DFT results

MgSiO3 ilmenite, substitutional As on the Si site (AsSi), 1-in-8 replacement
functional: HSE
calculated largest gap near E_F: 3.471 eV
calculated HOMO-LUMO energy gap ΔE_HL: 1.526 eV
M_tot per cell: 1 μB
max. atomic spin moment m_s: 0.267 μB
experiment: undoped MgSiO3 (enstatite, Pbca): band gap = 8.8 eV (300 K, normal-incidence specular reflectance)